When the reaction N-H* + Mo(PhEt)2 → N-Mo(PhEt)(PhEt·H)* (Mo(PhEt)2 = bis(ethylbenzene)molybdenum) on β-Si3N4(0001) with 6.0 OH and 6.0 NH per nm² (1.50 nm² cell) is calculated with r²SCAN+rVV10 (remark: this method missed its lab check on barriers; a lower path may exist; a structure isn't fully relaxed; its electronic state is in doubt; the slab has a lower form), the transition-state energy relative to the adsorbed state is 4.87 eV and the energy of the transition state with respect to the separated reactants is 3.94 eV.
We ran transition-state theory on rev-vdW-DF2//r²SCAN+rVV10 on the reaction Hf(NMe2)4 → C8H23HfN4* + H* (by C-H scission; Hf(NMe2)4 = tetrakis(dimethylamido)hafnium) at a full inhibitor layer of octylphosphonic acid (bound by OctPO3H2 → PC8H18O3* + ½ H2; 5.7 per nm²) on clean ruthenium (0001) surface (lateral cell area 1.57 nm², under 10 Pa of gas) (remark: not checked against measurements; a structure isn't fully relaxed; a surface atom is drawn up, over an unknown barrier; from a constrained structure, not a true saddle; with estimated vibrations) and found that its lg(k/s⁻¹) for the reaction starting from the adsorbed state, 250 °C is -85.6.
We ran optB88-vdW//r²SCAN+rVV10 on MoF6 adsorbed on a full inhibitor layer of butylphosphonic acid (bound by BuPO3H2 → PC4H10O3* + ½ H2; 5.9 per nm²) on bare Mo(110) (1.54 nm² cell) (remark: not checked against measurements; the adsorbed precursor is ionized, so this holds only at about one per cell) and found that its adsorption energy for molecular (undissociated) adsorption, negative if favorable is -1.47 eV.
We ran HSE06-D3(BJ)//r²SCAN+rVV10 on the reaction O-[C3H9Si]* + Hf(NMe2)4 → O-Hf(NMe2)3* + [C3H9Si]NMe2 (Hf(NMe2)4 = tetrakis(dimethylamido)hafnium) at a full inhibitor layer of (dimethylamino)trimethylsilane (bound by SiMe3(NMe2) + H* → SiC3H9* + C2H7N; 2.3 per nm²) on hydroxylated rutile SnO2 (110) slab with 4.7 terminal OH/nm² and 4.7 bridging OH/nm² (1.29 nm² periodic slab model) (remark: not checked against measurements; a higher saddle may lie on the way; an unconfirmed saddle; may be too low, as electrons probably enter the slab's coarsely sampled conduction band; other bonds change too; sensitive to the slab's thickness; the true top may be higher) and found that its energy of the transition state with respect to the separated reactants is 1.30 eV and its transition-state energy relative to the adsorbed state is 1.92 eV.
We ran ωB97M-V//r²SCAN+rVV10 on the reaction O-H* + CoCp(CO)2 → O-Co(CO)2* + CpH (CoCp(CO)2 = dicarbonyl(cyclopentadienyl)cobalt) at a full inhibitor layer of acetic acid (bound by AcOH + OH* → C2H3O2* + H2O; 3.4 per nm²) on amorphous SiO2 with 4.1 OH per nm² (1.45 nm² cell) (remark: not checked against measurements; one patch of a glass that a learned potential made; the slab has a lower form) and found that its energy of the adsorbed products relative to the separated reactants is 1.44 eV and its reaction energy between isolated reactants and isolated products is 1.29 eV.
We ran rev-vdW-DF2//r²SCAN+rVV10 on the reaction O-H* + RuO4 → O-RuO3(OH)* on amorphous InGaZnO4 surface bearing 6.9 OH groups per nm² (1.16 nm² periodic slab model) (remark: r2SCAN+rVV10 missed its lab check on barriers; one patch of a glass that a learned potential made; the slab has a lower form) and found that its transition-state energy relative to the adsorbed state is 1.18 eV and its energy of the transition state with respect to the separated reactants is 0.54 eV.
We ran HSE06-D3(BJ)//r²SCAN+rVV10 on the reaction [C4H9S]* + HfCl4 → Cl* + [C4H9S]HfCl3 at a full inhibitor layer of butanethiol (bound by BuSH + NH2* → C4H9S* + NH3; 3.4 per nm²), less one molecule per cell, on Si(100)-(2×1):NH2,H (one pair per dimer, NH2 confined to one side of the dimer row) (1.18 nm² periodic slab model) (remark: not checked against measurements; an unconfirmed saddle) and found that its energy of the transition state with respect to the separated reactants is -0.34 eV and its transition-state energy relative to the adsorbed state is 1.34 eV.
We ran HSE06-D3(BJ)//r²SCAN+rVV10 on the reaction O-H* + HfCl4 → O-HfCl3* + HCl at a full inhibitor layer of (dimethylamino)trimethylsilane (bound by SiMe3(NMe2) + H* → SiC3H9* + C2H7N; 3.1 per nm²) on hydroxylated m-HfO2(-111) (2.3 terminal OH/nm², 2.3 bridging OH/nm²) (1.31 nm² periodic slab model) (remark: not checked against measurements; a higher saddle may lie on the way; an unconfirmed saddle) and found that its energy of the transition state with respect to the separated reactants is 2.34 eV, its transition-state energy relative to the adsorbed state is 2.79 eV and its ΔETS, inhibited minus uninhibited surface, each at its best site is 5.00 eV.
When SiH3(NSi2H6) adsorbed on a full inhibitor layer of butanethiol (bound by BuSH → C4H9S* + ½ H2; 6.1 per nm²), less one molecule per cell, on bare W(110) (1.48 nm² cell) is calculated with rev-vdW-DF2//r²SCAN+rVV10 (remark: not checked against measurements; its electronic state is in doubt; the reference layer relaxed to a lower form), the adsorption energy for molecular (undissociated) adsorption, negative if favorable is -0.39 eV.
When the reaction Ru(EtCp)(NC4H4) → C11H12NRu* + H* (by C-H scission, on the surface's metal atoms; Ru(EtCp)(NC4H4) = (ethylcyclopentadienyl)(pyrrolyl)ruthenium) on clean TiN(100) surface (1.16 nm² periodic slab model) is calculated with rev-vdW-DF2//r²SCAN+rVV10 (remark: r2SCAN+rVV10 missed its lab check on barriers; a lower, reacted state exists; a structure isn't fully relaxed), the transition-state energy relative to the adsorbed state is 1.14 eV.
We ran transition-state theory on r²SCAN+rVV10 on the reaction [C2H5O]* + MoCl5 → Cl* + [C2H5O]MoCl4* at a full inhibitor layer of ethanol (bound by EtOH → C2H5O* + ½ H2; 5.4 per nm²) on clean cobalt (0001) surface (lateral cell area 1.47 nm², under 10 Pa of gas) (remark: not checked against measurements; from a constrained structure, not a true saddle; the adsorbed precursor is ionized, so this holds only at about one per cell; the product can fall back, so it assumes a further step that takes 1 s; the rate leaves out the wait in a deeper state, so may be far too fast; the separated products may be too high; the top may be a constrained point on the way into the layer; with estimated vibrations) and found that its log10 of the net turnover frequency in s⁻¹ at 250 °C, neglecting competing reactions is 4.1, its log10 of the net turnover frequency in s⁻¹ at 400 °C, neglecting competing reactions is 3.8 and its log10 of the net turnover frequency in s⁻¹ at 550 °C, neglecting competing reactions is 1.3.
When the reaction [C4H9O3P]H* + MoO2Cl2 → [C4H9O3P]MoO2Cl* + HCl at a full inhibitor layer of butylphosphonic acid (bound by BuPO3H2 + OH* → PC4H10O3* + H2O; 1.4 per nm²) on OH-terminated a-WO3 (4.1 OH/nm²) as a model for tungsten native oxide (1.46 nm² periodic slab model) is calculated with r²SCAN+rVV10 (remark: one patch of a glass that a learned potential made), the q_Bader of the reacting O atom at the transition state is -1.49 e, the q_Bader of the reacting H atom at the transition state is 0.50 e, the q_Bader of the reacting Mo atom at the transition state is 2.63 e and the q_Bader of the reacting Cl atom at the transition state is -0.48 e.